DFT results

We ran r2SCAN on CrCoN<sub>2</sub> (R3m, rhombohedral) and found that its real part ε<sub>1</sub> of the complex permittivity for 633 nm light is 2.8 and its dielectric loss factor ε″ at 633 nm wavelength is 18.

We ran r2SCAN on Ta6Nb3Pt (P21/m) and found that its avg. Bader charge (Ta) is 0.22 e, its avg. Bader charge (Nb) is 0.16 e and its avg. Bader charge (Pt) is -1.82 e.